First-principles data

With r²SCAN, we obtain for NpO6Tl3 in Fm-3m, cubic a shortest Np–O bond length of 2.01 angstrom and a shortest Tl–O bond length of 2.28 angstrom.

Calculations on Mo3Ta in Imma, orthorhombic with r²SCAN yield a Mo–Mo nearest-neighbor distance of 2.67 angstrom and a shortest Ta–Mo bond length of 2.76 angstrom.

Calculations on BiLaPd in F-43m, cubic with r2SCAN+rVV10 yield a shortest La–Pd bond length of 2.98 angstrom and a shortest Pd–Bi bond length of 2.98 angstrom.

With r²SCAN, we obtain for AlAu4Si3Y2 in P-4m2, tetragonal a shortest Au–Si bond length of 2.42 angstrom, a shortest Au–Al bond length of 2.56 angstrom and a shortest Y–Si bond length of 3.11 angstrom.

Calculations on Cs2Cu2I6Sr in C2/m, monoclinic with r2SCAN+rVV10 yield a shortest Cu–I bond length of 2.52 angstrom, a shortest Sr–I bond length of 3.21 angstrom and a shortest Cs–I bond length of 3.84 angstrom.

Calculations on AgLi2Sn in F-43m, cubic with r²SCAN yield a shortest Li–Ag bond length of 2.83 angstrom, a Li–Li nearest-neighbor distance of 2.83 angstrom and a shortest Li–Sn bond length of 2.83 angstrom.

With r²SCAN, we obtain for Cu3RuSc4 in P4/mmm, tetragonal a shortest Sc–Ru bond length of 2.75 angstrom and a shortest Sc–Cu bond length of 2.80 angstrom.

With r2SCAN+rVV10, we obtain for Br6CaRbSc in P-31c, trigonal a shortest Sc–Br bond length of 2.66 angstrom, a shortest Ca–Br bond length of 2.87 angstrom and a shortest Rb–Br bond length of 3.36 angstrom.

With r²SCAN, we obtain for BrHgLaO2 in P2_1/m, monoclinic a shortest Hg–O bond length of 2.00 angstrom, a shortest La–O bond length of 2.42 angstrom and a shortest Hg–Br bond length of 3.11 angstrom.

Calculations on Fr2S2Te in Cmc2_1, orthorhombic with r2SCAN+rVV10 yield a shortest Te–S bond length of 2.42 angstrom and a shortest Fr–S bond length of 3.55 angstrom.

With r²SCAN, we obtain for Cu3Pd3Pt2 in Immm, orthorhombic a shortest Pd–Cu bond length of 2.62 angstrom and a shortest Pt–Cu bond length of 2.66 angstrom.

With r2SCAN+rVV10, we obtain for LaEuSe2 in R-3m a shortest Eu–Se bond length of 3.02 angstrom and a shortest La–Se bond length of 3.05 angstrom.

With r²SCAN, we obtain for Mn22GaC6 in P-1 a shortest Mn–C bond length of 2.02 angstrom, a Mn–Mn nearest-neighbor distance of 2.36 angstrom and a shortest Mn–Ga bond length of 2.56 angstrom.

With r2SCAN+rVV10, we obtain for Bi6In8Sn in R-3, rhombohedral a shortest In–Bi bond length of 3.10 angstrom and a shortest Sn–Bi bond length of 3.17 angstrom.

Calculations on CrRh4Zn3 in Pmmm, orthorhombic with r²SCAN yield a shortest Cr–Rh bond length of 2.57 angstrom and a shortest Rh–Zn bond length of 2.59 angstrom.

Calculations on Al9Fe3Y2 in Cmcm, orthorhombic with r²SCAN yield a shortest Fe–Al bond length of 2.49 angstrom and a shortest Y–Al bond length of 3.01 angstrom.

Calculations on Sr2GaSnSe5 in Cmc21 with r2SCAN+rVV10 yield a shortest Ga–Se bond length of 2.36 angstrom, a shortest Sn–Se bond length of 2.66 angstrom and a shortest Sr–Se bond length of 3.10 angstrom.

With r²SCAN, we obtain for Al4IrNpSi2 in P4/mmm, tetragonal a Si–Si nearest-neighbor distance of 2.26 angstrom, a shortest Ir–Al bond length of 2.50 angstrom and a shortest Np–Si bond length of 3.17 angstrom.

Calculations on CoPt3 in Cmmm, orthorhombic with r²SCAN yield a shortest Co–Pt bond length of 2.73 angstrom and a Pt–Pt nearest-neighbor distance of 2.73 angstrom.

With r²SCAN, we obtain for Au2HfPd3 in Cmmm, orthorhombic a shortest Hf–Pd bond length of 2.81 angstrom and a shortest Pd–Au bond length of 2.81 angstrom.

With r²SCAN, we obtain for Ag4Au4Sn in I4/mmm an Au–Au nearest-neighbor distance of 2.87 angstrom, an Ag–Ag nearest-neighbor distance of 2.88 angstrom and a shortest Au–Sn bond length of 2.95 angstrom.

Calculations on AgFrS in Cmcm, orthorhombic with r2SCAN+rVV10 yield a shortest Ag–S bond length of 2.36 angstrom and a shortest Fr–S bond length of 3.61 angstrom.

With r2SCAN+rVV10, we obtain for Cl5Np2O2 in Cmmm, orthorhombic a shortest Np–O bond length of 2.03 angstrom and a shortest Np–Cl bond length of 2.72 angstrom.

With r2SCAN+rVV10, we obtain for RbS2V in C2/c, monoclinic a shortest V–S bond length of 2.24 angstrom and a shortest Rb–S bond length of 3.44 angstrom.

With r2SCAN+rVV10, we obtain for LiS6Sb2U in P2_1/c, monoclinic a shortest Sb–S bond length of 2.53 angstrom, a shortest Li–S bond length of 2.58 angstrom and a shortest U–S bond length of 2.59 angstrom.

With r²SCAN, we obtain for CoAgZn2 in P4/mmm a shortest Co–Zn bond length of 2.49 angstrom and a shortest Ag–Zn bond length of 2.75 angstrom.

Calculations on F9KTi3 in C2, monoclinic with r2SCAN+U yield a shortest Ti–F bond length of 1.98 angstrom and a shortest K–F bond length of 2.79 angstrom.

With r²SCAN, we obtain for Ge2Mn in C2/m, monoclinic a shortest Mn–Ge bond length of 2.51 angstrom.

Calculations on K2PdVSe4 in Fddd with r2SCAN+rVV10 yield a shortest V–Se bond length of 2.31 angstrom, a shortest Pd–Se bond length of 2.47 angstrom and a shortest K–Se bond length of 3.35 angstrom.

Calculations on WMoRuPt in Pmmm with r²SCAN yield a shortest Ru–Pt bond length of 2.75 angstrom and a shortest W–Mo bond length of 2.75 angstrom.

With r²SCAN, we obtain for Hf4BC2 in Cmcm a shortest Hf–C bond length of 2.23 angstrom and a shortest Hf–B bond length of 2.40 angstrom.

Calculations on Au3C3Nb2V4 in C2/c, monoclinic with r²SCAN yield a shortest V–C bond length of 2.02 angstrom, a shortest Nb–C bond length of 2.16 angstrom and a shortest V–Au bond length of 2.81 angstrom.